First-principles data

When Ir(001) on SrHfO3(001) (orthorhombic perovskite structure) is calculated with r2SCAN+rVV10 with HSE06 band edges, the Schottky barrier height for electrons is 2.68 eV.

When P-3m1 Sb2Te(0001) on Fm-3m Li2O(111) is calculated with r2SCAN+rVV10 with HSE06 band edges (remark: this method failed a lab check: a barrier's change between two metals on one substrate), the Schottky barrier height for electrons is 5.41 eV and the Schottky barrier height for holes is 1.26 eV.

When Cmcm ZrSi2(010) on Pmc21 AlGaN2(100) [wurtzite (11-20)] is calculated with r2SCAN+rVV10 with HSE06 band edges (remark: this method failed a lab check: a barrier's change between two metals on one substrate), the Schottky barrier height for electrons is 1.42 eV and the Schottky barrier height for holes is 2.97 eV.

When P63/mmc Hf2S(0001) on P-421m AgYTe2(001) is calculated with r2SCAN+rVV10 with HSE06 band edges (remark: this method failed a lab check: a barrier's change between two metals on one substrate), the Schottky barrier height for electrons is 0.317 eV and the Schottky barrier height for holes is 1.12 eV.

When TiN (001)/Hf-terminated SrHfO3 (101) (orthorhombic perovskite structure) is calculated with r2SCAN+rVV10 with HSE06 band edges, the Schottky barrier height for electrons is 1.65 eV.

When fcc Al (100)/tetragonal InGaP2 (001) [zincblende (100)], lattice match 3 is calculated with r2SCAN+rVV10 with HSE06 band edges (remark: this method failed a lab check: a barrier's change between two metals on one substrate), the Schottky barrier height for electrons is 0.906 eV and the Schottky barrier height for holes is 0.875 eV.

When body-centered tetragonal In (001)/orthorhombic InGaN2 (010) [wurtzite (10-10)] is calculated with r2SCAN+rVV10 with HSE06 band edges (remark: this method failed a lab check: a barrier's change between two metals on one substrate), the Schottky barrier height for electrons is 0.0565 eV and the Schottky barrier height for holes is 1.54 eV.

We ran r2SCAN with HSE06 band edges on the BP (001)–W interface (remark: this method failed a lab check: a barrier's change between two contacts on one III–V crystal; this method failed a lab check: a barrier's change between two nitrides or other such compounds on Si or Ge) and found that its Schottky barrier height for electrons is 1.58 eV and its Schottky barrier height for holes is 0.370 eV.

When P42/mnm MoO2(001) on Fm-3m Li2S(111) is calculated with r2SCAN+rVV10 with HSE06 band edges (remark: this method failed a lab check: a barrier's change between two metals on one substrate), the Schottky barrier height for electrons is 1.82 eV and the Schottky barrier height for holes is 2.50 eV.

When AlB2-type YbSi2 (10-11)/orthorhombic InS (100) is calculated with r2SCAN+rVV10 with HSE06 band edges (remark: this method failed a lab check: a barrier's change between two metals on one substrate), the Schottky barrier height for electrons is -0.118 eV and the Schottky barrier height for holes is 2.01 eV.

We ran r2SCAN+rVV10 with HSE06 band edges on P63/mmc La(0001) on F-43m BP(111)B (remark: this method failed a lab check: a barrier's change between two metals on one substrate) and found that its Schottky barrier height for electrons is 0.456 eV and its Schottky barrier height for holes is 1.49 eV.

We ran r2SCAN with HSE06 band edges on the AlGaSb2 (110)–Cd interface (remark: this method failed a lab check: a barrier's change between two contacts on one III–V crystal; this method failed a lab check: a barrier's change between two nitrides or other such compounds on Si or Ge) and found that its Schottky barrier height for electrons is 0.651 eV and its Schottky barrier height for holes is 0.197 eV.

We ran r2SCAN+rVV10 with HSE06 band edges on tetragonal TaO2 (100)/rock-salt MgO (100) (remark: this method failed a lab check: a barrier's change between two metals on one substrate) and found that its Schottky barrier height for electrons is 2.90 eV and its Schottky barrier height for holes is 3.79 eV.

We ran r2SCAN+rVV10 with HSE06 band edges on bcc Mo (110)/cubic CuI (110) (remark: this method failed a lab check: a barrier's change between two metals on one substrate) and found that its Schottky barrier height for electrons is 0.909 eV and its Schottky barrier height for holes is 1.65 eV.

When orthorhombic Nb2B3 (010)/wurtz-stannite Cu2HgSiS4 (110) is calculated with r2SCAN+rVV10 with HSE06 band edges (remark: this method failed a lab check: a barrier's change between two metals on one substrate), the Schottky barrier height for electrons is 0.299 eV and the Schottky barrier height for holes is 1.34 eV.

When fcc Al (100)/cubic ZnSe2 (100) is calculated with r2SCAN+rVV10 with HSE06 band edges (remark: this method failed a lab check: a barrier's change between two metals on one substrate), the Schottky barrier height for electrons is 1.53 eV and the Schottky barrier height for holes is 0.124 eV.

We ran r2SCAN+rVV10 with HSE06 band edges on cubic V3Sn (111)/hexagonal CdS (10-10), lattice match 2 (remark: this method failed a lab check: a barrier's change between two metals on one substrate) and found that its Schottky barrier height for electrons is 0.0902 eV and its Schottky barrier height for holes is 2.10 eV.

We ran r2SCAN+rVV10 with HSE06 band edges on the ML WSSe (S side down)/PdTe2 interface (remark: this method failed a lab check: a barrier's change between two contacts, against spectra) and found that its Schottky barrier height for electrons is 0.780 eV and its Schottky barrier height for holes is 1.15 eV.

We ran r2SCAN with HSE06 band edges on the Ge (110)–WGe2 interface and found that its Schottky barrier height for electrons is 0.668 eV and its Schottky barrier height for holes is -0.0158 eV.

We ran r2SCAN+rVV10 with HSE06 band edges on hexagonal VB2 (10-11)/tetragonal InGaP2 (100) [zincblende (110)] (remark: this method failed a lab check: a barrier's change between two metals on one substrate) and found that its Schottky barrier height for electrons is 0.579 eV and its Schottky barrier height for holes is 1.20 eV.

When Be on InGaP2(001) is calculated with r2SCAN with HSE06 band edges (remark: this method failed a lab check: a barrier's change between two contacts on one III–V crystal; this method failed a lab check: a barrier's change between two nitrides or other such compounds on Si or Ge), the Schottky barrier height for electrons is 0.588 eV and the Schottky barrier height for holes is 1.15 eV.

We ran r2SCAN+rVV10 with HSE06 band edges on P-6m2 WN(0001) on P21 HfZrO4(102) [ferroelectric hafnia (210)] (remark: this method failed a lab check: a barrier's change between two metals on one substrate) and found that its Schottky barrier height for electrons is 1.91 eV and its Schottky barrier height for holes is 3.81 eV.

We ran r2SCAN with HSE06 band edges on the GaAs (001)–CaSi interface (remark: this method failed a lab check: a barrier's change between two contacts on one III–V crystal; this method failed a lab check: a barrier's change between two nitrides or other such compounds on Si or Ge) and found that its Schottky barrier height for electrons is 0.301 eV and its Schottky barrier height for holes is 0.925 eV.

We ran r2SCAN+rVV10 with HSE06 band edges on monoclinic CuAl (001)/tetragonal BaSrTi2O6 (110) [perovskite (100)] (remark: this method failed a lab check: a barrier's change between two metals on one substrate) and found that its Schottky barrier height for electrons is 0.145 eV and its Schottky barrier height for holes is 3.16 eV.